Formula, System, Functional, Result
the first intermediate in the aqueous cleavage of the Si-O bond of Si(OH)3-OZr(OH)3 (a cluster model of a silicate of Zr) by acid hydrolysis with H3O⁺, "3 further explicit waters, etchant at 1 mol/L, associative path; at this point: adduct", B3LYP-D4/C-PCM, Si–O_LG distance (LG: leaving group) 1.713 angstrom
the sixth transition state in the aqueous cleavage of the Si-O bond of SiF3-OAs(OH)2 (a cluster model of arsenic-doped oxide) by HF2⁻, "3 further explicit waters, etchant at 1 mol/L, associative path; at this point: Si-O breaks", B3LYP-D4/C-PCM, Si–O_LG distance (LG: leaving group) 3.133 angstrom; magnitude of the imaginary wavenumber 57 cm-1
second transition structure along the aqueous reaction pathway for water-induced Si–O scission in SiO2 modeled as a Si(OH)3-OSi(OH)3 cluster, "2 further explicit waters, in pure water, associative path; at this point: H transfer", B3LYP-D4/C-PCM, Si–O_LG distance (LG: leaving group) 1.742 angstrom; magnitude of the imaginary wavenumber 322 cm-1
"the second transition state in the aqueous cleavage of the Si-O bond of Si(OH)-O at a corner of the cube Si8O12, whose other corners bear H (a cluster model of SiO2) by OH⁻", "3 further explicit waters, etchant at 1 mol/L, associative path; at this point: Si-O breaks", B3LYP-D4/C-PCM, Si–O_LG distance (LG: leaving group) 2.312 angstrom; magnitude of the imaginary wavenumber 192 cm-1
"intermediate in the aqueous cleavage of the Si-O bond of SiH-O at a corner of the cage Si4O6, whose other corners bear H (a cluster model of hydrogen silsesquioxane) by acid hydrolysis with H3O⁺", "3 further explicit waters, etchant at 1 mol/L, associative path; at this point: adduct", B3LYP-D4/C-PCM, Si–O_LG distance (LG: leaving group) 1.797 angstrom
third intermediate in the aqueous cleavage of the Si-O bond of SiF3-OSi(OH)3 (a cluster model of SiO2) by HF2⁻ with NH4⁺, "3 further explicit waters, etchant at 1 mol/L, its parts already together, associative path; at this point: adduct", B3LYP-D4/C-PCM, Si–O_LG distance (LG: leaving group) 1.933 angstrom
first intermediate in the aqueous cleavage of the Si-O bond of Si(OSiH3)2(OH)-OSiH3 (a cluster model of SiO2) by HF with HCl, "3 further explicit waters, etchant at 1 mol/L, its parts already together, associative path; at this point: adduct", B3LYP-D4/C-PCM, Si–O_LG distance (LG: leaving group) 1.643 angstrom; new-bond length d(Si–F) 1.717 angstrom; bond angle between the newly attached and departing groups 93 °
intermediate in the aqueous cleavage of the Si-O bond of Si(CH3)3-OSi(OH)3 (a cluster model of a silylated oxide or low-k film) by HF with acetic acid, "3 further explicit waters, etchant at 1 mol/L, its parts already together, associative path; at this point: adduct", B3LYP-D4/C-PCM, Si–O_LG distance (LG: leaving group) 1.903 angstrom; new-bond length d(Si–F) 1.920 angstrom; bond angle between the newly attached and departing groups 177 °
the second transition state in the aqueous cleavage of the Si-O bond of Si(OSiH3)2(OH)-OSiH3 (a cluster model of SiO2) by HF with acetic acid, "3 further explicit waters, etchant at 1 mol/L, its parts already together, associative path; at this point: H transfer", B3LYP-D4/C-PCM, Si–O_LG distance (LG: leaving group) 1.873 angstrom; magnitude of the imaginary wavenumber 350 cm-1
intermediate in the aqueous cleavage of the Si-O bond of Si(OH)3-OSi(OH)3 (a cluster model of SiO2) by F⁻ with NH4⁺, "3 further explicit waters, etchant at 1 mol/L, its parts already together, associative path; at this point: adduct", B3LYP-D4/C-PCM, Si–O_LG distance (LG: leaving group) 1.730 angstrom; new-bond length d(Si–F) 1.738 angstrom; bond angle between the newly attached and departing groups 176 °
the second intermediate in the aqueous cleavage of the Si-O bond of Si(OSiH3)2(NH2)-OSiH3 (a cluster model of silicon oxynitride) by acid hydrolysis with H3O⁺, "3 further explicit waters, etchant at 1 mol/L, associative path; at this point: adduct", B3LYP-D4/C-PCM, Si–O_LG distance (LG: leaving group) 1.754 angstrom
second transition state in the aqueous cleavage of the Si-O bond of Si(CH2SiH3)(OH)2-OSiH3 (a cluster model of a low-k film or a silane's monolayer) by HF, "3 further explicit waters, etchant at 1 mol/L, associative path; at this point: H transfer", B3LYP-D4/C-PCM, Si–O_LG distance (LG: leaving group) 1.877 angstrom; magnitude of the imaginary wavenumber 557 cm-1
fourth transition state in the aqueous cleavage of the Si-O bond of Si(OSiH3)F2-OSiH3 (a cluster model of SiO2) by NH2OH (by its O), "3 further explicit waters, etchant at 1 mol/L, associative path; at this point: Si-O breaks", B3LYP-D4/C-PCM, Si–O_LG distance (LG: leaving group) 2.523 angstrom; magnitude of the imaginary wavenumber 57 cm-1
second transition state for H2SO4-assisted hydrolysis of the Si–O bond in the SiO2 cluster model Si(OH)2F-OSi(OH)3 in aqueous solution, "3 further explicit waters, etchant at 1 mol/L, its parts already together, associative path; at this point: H transfer", B3LYP-D4/C-PCM, Si–O_LG distance (LG: leaving group) 1.749 angstrom; magnitude of the imaginary wavenumber 375 cm-1
"second transition state in the aqueous cleavage of the Si-O bond of SiF-O at a corner of the cage Si4O6, whose other corners bear H (a cluster model of SiO2) by water", "3 further explicit waters, in pure water, associative path; at this point: H transfer", B3LYP-D4/C-PCM, Si–O_LG distance (LG: leaving group) 1.684 angstrom; magnitude of the imaginary wavenumber 490 cm-1
the first transition state in the aqueous cleavage of the Si-O bond of Si(OCH3)2(CH2CH2CH3)-OCH3 by OH⁻, "3 further explicit waters, etchant at 1 mol/L, associative path; at this point: Si-O forms", B3LYP-D4/C-PCM, Si–O_LG distance (LG: leaving group) 1.671 angstrom; magnitude of the imaginary wavenumber 162 cm-1; interatomic distance r(Si-O) for the developing bond 2.431 angstrom; angle between the forming bond and the leaving-group bond 79 °
second transition state in the aqueous cleavage of the Si-O bond of Si(OH)F2-OSiH3 (a cluster model of SiO2) by HF2⁻ with NH4⁺, "3 further explicit waters, etchant at 1 mol/L, its parts already together, associative path; at this point: Si-F forms and 3 H transfers", B3LYP-D4/C-PCM, Si–O_LG distance (LG: leaving group) 1.702 angstrom; magnitude of the imaginary wavenumber 136 cm-1; interatomic distance r(Si-F) for the developing bond 2.234 angstrom; angle between the forming bond and the leaving-group bond 177 °
first transition state in the aqueous cleavage of the Si-O bond of Si(OH)3-OGa(OH)2(H2O) (a cluster model of a silicate of Ga) by OH⁻, "3 further explicit waters, etchant at 1 mol/L, associative path; at this point: Si-O forms and 2 H transfers", B3LYP-D4/C-PCM, Si–O_LG distance (LG: leaving group) 1.678 angstrom; magnitude of the imaginary wavenumber 296 cm-1; interatomic distance r(Si-O) for the developing bond 1.867 angstrom; angle between the forming bond and the leaving-group bond 89 °
"first transition structure for scission of the Si-O bond of Si(OH)3-OSi(OH)3, a molecular model of SiO2, by the F⁻ ion in water", "1 further explicit water, etchant at 1 mol/L, associative path; at this point: Si-F forms", B3LYP-D4/C-PCM, Si–O_LG distance (LG: leaving group) 1.652 angstrom; magnitude of the imaginary wavenumber 157 cm-1; interatomic distance r(Si-F) for the developing bond 2.086 angstrom; angle between the forming bond and the leaving-group bond 85 °
the gas-phase reaction Si(OCH3)3(CH2CH2CH3) + cyclo[OSiH2OSiH2OSiH2OSiH2] → Si(OCH3)2(CH2CH2CH3)(OSiH2OSiH2OSiH2OSiH2OCH3), second reactant: a molecular model of a siloxane ring of four Si; surface modeled: silica, ωB97X-D3(BJ), length of the reacting Si–O bond in the first reactant 1.64 angstrom; first-reactant Mayer bond order for the Si–O bond that undergoes reaction 1.21; Si Hirshfeld charge (first reactant) 0.51 e; length of the reacting Si–O bond in the second reactant 1.63 angstrom; Mayer bond order of the reacting Si-O bond in the second reactant 1.12; Hirshfeld charge q(Si) at the reaction centre of the second reactant 0.5 e
first transition state in the aqueous cleavage of the Si-O bond of SiH3-OSiH3 (a cluster model of hydrogen silsesquioxane) by OH⁻, "3 further explicit waters, etchant at 1 mol/L, associative path; at this point: Si-O forms and H transfer", B3LYP-D4/C-PCM, Si–O_LG distance (LG: leaving group) 1.740 angstrom; magnitude of the imaginary wavenumber 191 cm-1; interatomic distance r(Si-O) for the developing bond 2.122 angstrom; angle between the forming bond and the leaving-group bond 177 °
the second intermediate in the aqueous cleavage of the Si-O bond of Si(OSiH3)3-OSiH3 (a cluster model of SiO2) by HF with H3O⁺, "3 further explicit waters, etchant at 1 mol/L, its parts already together, associative path; at this point: adduct", B3LYP-D4/C-PCM, Si–O_LG distance (LG: leaving group) 1.985 angstrom; new-bond length d(Si–F) 1.696 angstrom; bond angle between the newly attached and departing groups 178 °
third transition state in the aqueous cleavage of the Si-O bond of Si(OSiH3)2(OH)-OSiH3 (a cluster model of SiO2) by NH2OH (by its O), "3 further explicit waters, etchant at 1 mol/L, associative path; at this point: Si-O breaks", B3LYP-D4/C-PCM, Si–O_LG distance (LG: leaving group) 2.196 angstrom; magnitude of the imaginary wavenumber 94 cm-1
first transition state in the aqueous cleavage of the Si-O bond of Si(OH)F2-OSiH3 (a cluster model of SiO2) by F⁻ with NH4⁺, "3 further explicit waters, etchant at 1 mol/L, its parts already together, associative path; at this point: Si-F forms", B3LYP-D4/C-PCM, Si–O_LG distance (LG: leaving group) 1.617 angstrom; magnitude of the imaginary wavenumber 191 cm-1; interatomic distance r(Si-F) for the developing bond 2.271 angstrom; angle between the forming bond and the leaving-group bond 82 °
the second transition state in the aqueous cleavage of the Si-O bond of Si(OH)2-O in the ring Si(OH)2O(SiH2O)3 (a cluster model of SiO2) by HF2⁻, "3 further explicit waters, etchant at 1 mol/L, associative path; at this point: Si-O breaks and H transfer", B3LYP-D4/C-PCM, Si–O_LG distance (LG: leaving group) 1.935 angstrom; magnitude of the imaginary wavenumber 144 cm-1
intermediate species in Si–O bond rupture via F⁻ attack on Si(OH)3-OSiF3 (a molecular model of SiO2) in aqueous medium, "3 further explicit waters, etchant at 1 mol/L, associative path; at this point: adduct", B3LYP-D4/C-PCM, Si–O_LG distance (LG: leaving group) 1.765 angstrom; new-bond length d(Si–F) 1.737 angstrom; bond angle between the newly attached and departing groups 179 °
first transition state in the aqueous cleavage of the Si-O bond of SiH2(OH)-OSiH3 (a cluster model of hydrogen silsesquioxane) by acid hydrolysis with H3O⁺, "3 further explicit waters, etchant at 1 mol/L, associative path; at this point: Si-O forms and H transfer", B3LYP-D4/C-PCM, Si–O_LG distance (LG: leaving group) 1.834 angstrom; magnitude of the imaginary wavenumber 305 cm-1; interatomic distance r(Si-O) for the developing bond 1.985 angstrom; angle between the forming bond and the leaving-group bond 175 °
first transition state in the aqueous cleavage of the Si-O bond of Si(OH)2-O in the ring Si(OH)2O(SiH2O)3 (a cluster model of SiO2) by water, "3 further explicit waters, in pure water, associative path; at this point: Si-O forms", B3LYP-D4/C-PCM, Si–O_LG distance (LG: leaving group) 1.639 angstrom; magnitude of the imaginary wavenumber 97 cm-1; interatomic distance r(Si-O) for the developing bond 2.244 angstrom; angle between the forming bond and the leaving-group bond 80 °
second transition state in the aqueous cleavage of the Si-O bond of Si(OH)2-O in the ring Si(OH)2O(SiH2O) (a cluster model of strained SiO2) by HF, "3 further explicit waters, etchant at 1 mol/L, associative path; at this point: Si-O breaks and H transfer", B3LYP-D4/C-PCM, Si–O_LG distance (LG: leaving group) 2.014 angstrom; magnitude of the imaginary wavenumber 347 cm-1
third transition state in the aqueous cleavage of the Si-O bond of Si(OH)2-O in the ring Si(OH)2O(Si(OH)2O) (a cluster model of strained SiO2) by H3PO4, "3 further explicit waters, etchant at 1 mol/L, associative path; at this point: Si-O breaks and 3 H transfers", B3LYP-D4/C-PCM, Si–O_LG distance (LG: leaving group) 1.916 angstrom; magnitude of the imaginary wavenumber 554 cm-1
third intermediate in the aqueous cleavage of the Si-O bond of Si(OH)2-O in the ring Si(OH)2O(SiH2O)4 (a cluster model of SiO2) by water, "3 further explicit waters, in pure water, associative path; at this point: adduct", B3LYP-D4/C-PCM, Si–O_LG distance (LG: leaving group) 1.980 angstrom
second transition state in the aqueous cleavage of the Si-O bond of Si(OH)2F-OSi(OH)3 (a cluster model of SiO2) by two HF, "3 further explicit waters, etchant at 1 mol/L, its parts already together, associative path; at this point: H transfer", B3LYP-D4/C-PCM, Si–O_LG distance (LG: leaving group) 1.886 angstrom; magnitude of the imaginary wavenumber 293 cm-1